According to HSE06, Ag2BeSiTe4 (space group I-42m, #121) has a calculated minimum direct band gap of 0.92 eV.